{"compound": "gaseous SnF2Br2", "system": "name: dibromodifluorotin", "method": "G0W0@ωB97X-D3(BJ)//ωB97X-D3(BJ)", "remark": "not checked against measurements", "negative of the energy of occupied level 2 relative to vacuum, counted from the highest, degenerate levels grouped [eV]": 12.2, "negative of the energy of occupied level 3 relative to vacuum, counted from the highest, degenerate levels grouped [eV]": 13.3, "negative of the energy of occupied level 4 relative to vacuum, counted from the highest, degenerate levels grouped [eV]": 14.4, "negative of the energy of occupied level 5 relative to vacuum, counted from the highest, degenerate levels grouped [eV]": 14.9, "negative of the energy of occupied level 6 relative to vacuum, counted from the highest, degenerate levels grouped [eV]": 15.6, "negative of the energy of occupied level 7 relative to vacuum, counted from the highest, degenerate levels grouped [eV]": 16.0}